Formula & System & Method & Remark & FM slab spin moment difference, coated minus uncoated [μB per molecule] \\
\hline
pristine Co(0001) & ordered monolayer of the carboxylic acid C7H5F9O2 (R-COOH → RCOO* + ½ H2, R = 1H,1H,2H,2H-perfluorohexyl), Γ = 2.72 molecules nm⁻², 1/cell & r²SCAN+rVV10 on rev-vdW-DF2 geometries & not checked against measurements; uncertain by about 0.2 μB & 0.7 \\
pristine Ni(111) & ordered monolayer of the thiol C11H24S (R-SH → RS* + ½ H2, R = undecyl), Γ = 4.81 molecules nm⁻², 1/cell & BEEF-vdW on rev-vdW-DF2 geometries & not checked against measurements; uncertain by about 0.2 μB & -0.4 \\